Computed values

[DFT-r2SCAN] Hf4CrGa3N (P-31m): net magnetic moment μ = 0.00 μ_B/atom
[DFT-r2SCAN] In4WO5 (P-3m1): net magnetic moment μ = 0.13 μ_B/atom